CeRu4P12 (space group Im-3) by LDA => magnetic moment 0.00 μB per atom
Ni31Si12 (space group P321) by r²SCAN+D4 => compression modulus 230 GPa